Calculated properties

Formula  Symmetry  Case  Functional  Energy of substitution [eV]
TaIrSi  P2₁/m  zinc replacing silicon (ZnSi) (next to 5 Ir and 4 Ta), 1 of 12 replaced  r2SCAN  1.83